Computed values

formula, case, functional, remark, principal ¹⁷O hyperfine value (smallest in size) [MHz], principal ¹⁷O hyperfine value (middle in size) [MHz], principal ¹⁷O hyperfine value (largest in size) [MHz], core-polarization part of the isotropic ¹⁷O hyperfine coupling [MHz]
ferroelectric orthorhombic HfO2, "O interstitial (O_i), charge +1, spin 1/2, about C1 symmetry, nucleus: O with 4 Hf at 2.13 to 2.30 Å, 2.54 Å from the atom with the most spin", DFT-HSE06, this charge is never the stable one; the electron may be partly the host's own, -0.70, -0.88, -9.22, 2.04
low quartz (SiO2), "Sn-on-Si substitution (SnSi), charge -1, spin 1/2, about C1 symmetry, nucleus: O with 1 Si at 1.58 Å and 1 Sn at 1.98 Å, 1.98 Å from the atom with the most spin", DFT-HSE06, "a lower, rearranged state exists", -39.8, -40.0, -58.7, 4.07